DFT results

Q: What does r2SCAN give for a (111)-oriented IrAl2 surface [Fm-3m, no. 225]?
A: The work function φ is 4.27 eV.

Task: estimate the r2SCAN result for a (01-11)-oriented ScAl2Ge2 surface [P-3m1, no. 164].
Answer: work function φ 3.62 eV

Task: estimate the r2SCAN result for a (103)-oriented ScMnCo surface [Imma, no. 74].
Answer: work function φ 3.62 eV

Q: What does r2SCAN give for a (0001)-oriented Ba4Ir9O27 surface [P-3m1, no. 164]?
A: The work function φ is 3.78 eV.

Q: What does r2SCAN give for the (01-11) surface of HfAl2Ge2 [P-3m1]?
A: The work function φ is 4.26 eV.

Q: What does r2SCAN+U give for a (100)-oriented CuBeO2 surface [P42/mmc, no. 131]?
A: The work function φ is 5.38 eV.

Task: estimate the r2SCAN result for a (210)-oriented MgIr2Al surface [Fm-3m, no. 225].
Answer: work function φ 4.27 eV

Task: estimate the r2SCAN result for a (21-30)-oriented C14 HfAl2 surface [P63/mmc, no. 194].
Answer: work function φ 4.06 eV

Task: estimate the r2SCAN result for a (010)-oriented HfTaBC surface [Cmcm, no. 63].
Answer: work function φ 5.21 eV

Q: What does r2SCAN+rVV10 give for a (103)-oriented Zn3As2S2 surface [I41/amd, no. 141]?
A: The work function φ is 5.11 eV.

Q: What does r2SCAN give for a (001)-oriented Sc2Hf3Ge4 surface [Pnma, no. 62]?
A: The work function φ is 3.89 eV.

Q: What does r2SCAN give for a (203)-oriented TaIr4Si surface [P21/m, no. 11]?
A: The work function φ is 5.21 eV.